Within DFT (r2SCAN), tetragonal ordered RbK0.125Na1.875SbSe4(101) surface (No. 82) (remark: may be polar) is found to have a surface energy of 0.35 J/m2.
The (100) surface of Nb6AlSn (Pm-3) was studied in DFT (r2SCAN), where its surface energy equals 2.10 J/m2.
Nowotny phase Nb5Si3N(10-10) surface was studied in DFT (r2SCAN), where its surface energy equals 2.44 J/m2.
cubic TiV2O4(311) surface (No. 227) was studied in r²SCAN+U+rVV10 (remark: may be polar), where its surface energy equals 1.83 J/m2.
Within r²SCAN+rVV10, the (102) surface of Te2O5 (P21) is found to have a surface energy of 0.92 J/m2.
Within DFT (r2SCAN), tetragonal SrInAlTe4(110) surface (No. 125) is found to have a surface energy of 0.33 J/m2.
Within DFT (r2SCAN), rhombohedral Fe4Rh3(20-25) surface (No. 166) is found to have a surface energy of 2.29 J/m2.
Within DFT (r2SCAN), the (100) surface of Pd2In (Pnma) is found to have a surface energy of 1.27 J/m2.
tetragonal Mg2HfIn3(110) surface (No. 123) was studied in DFT (r2SCAN), where its surface energy equals 0.87 J/m2.
Within DFT (r2SCAN), tetragonal RuCu2Zn5(110) surface (No. 139) is found to have a surface energy of 1.21 J/m2.
Within DFT (r2SCAN), hexagonal Zr5SiSb3(0001) surface (No. 193) is found to have a surface energy of 1.42 J/m2.
Within DFT (r2SCAN), the (110) surface of In4GeS4 (Pa-3) is found to have a surface energy of 0.66 J/m2.
hexagonal CaCu5(10-10) surface (No. 191) was studied in DFT (r2SCAN), where its surface energy equals 1.27 J/m2.
orthorhombic Ta2Ge(101) surface (No. 62) was studied in DFT (r2SCAN), where its surface energy equals 2.25 J/m2.
The (100) surface of K2FeF5 (C2/m) was studied in r²SCAN+U, where its surface energy equals 0.26 J/m2.
Within DFT (r2SCAN), orthorhombic zinc orthotitanate(110) surface (No. 74) is found to have a surface energy of 1.00 J/m2.
tetragonal Cu2AlBSe4(110) surface (No. 82) was studied in DFT (r2SCAN) (remark: perhaps lowered by a distortion), where its surface energy equals 0.76 J/m2.
The (100) surface of Cs2HgTe (Fm-3m) was studied in r²SCAN+rVV10, where its surface energy equals 0.36 J/m2.
Within r²SCAN+rVV10, monoclinic BiGa7Se20(010) surface (No. 8) is found to have a surface energy of 0.38 J/m2.
hexagonal Re2N(0001) surface (No. 194) was studied in DFT-PBEsol, where its surface energy equals 1.37 J/m2.
Within DFT (r2SCAN), monoclinic Ca2GaSnN(011) surface (No. 11) is found to have a surface energy of 0.65 J/m2.
trigonal germanium ditelluride(01-11) surface (No. 164) was studied in r²SCAN+rVV10, where its surface energy equals 0.35 J/m2.
Within DFT (r2SCAN), orthorhombic TaGa(111) surface (No. 63) is found to have a surface energy of 1.72 J/m2.
Within r²SCAN+rVV10, the (10-11) surface of Ti4SnC3 (P63/mmc) is found to have a surface energy of 2.35 J/m2.
The (310) surface of A15 Mo3Si (Pm-3n) was studied in r²SCAN+rVV10, where its surface energy equals 3.25 J/m2.
cubic HoAl3(221) surface (No. 221) was studied in DFT (r2SCAN), where its surface energy equals 1.24 J/m2.
Within DFT (r2SCAN), trigonal V2Ru3Be(20-21) surface (No. 164) is found to have a surface energy of 3.33 J/m2.
Within DFT (r2SCAN), zinc selenide(110) surface is found to have a surface energy of 0.43 J/m2. When it is measured, the surface energy is 0.6 J/m² ((110) face, fracture energy, fracture experiments).
Within DFT (r2SCAN), orthorhombic La2Ni9Al(101) surface (No. 65) is found to have a surface energy of 1.77 J/m2.
The (100) surface of K2PtAs2 (Cmcm) was studied in DFT (r2SCAN) (remark: perhaps lowered by a distortion), where its surface energy equals 0.33 J/m2.
Within DFT (r2SCAN), the (111) surface of Cu8InSn3S12 (P1) is found to have a surface energy of 0.43 J/m2.
Within r²SCAN+rVV10, tetragonal ZrAsSe(001) surface (No. 129) is found to have a surface energy of 0.51 J/m2.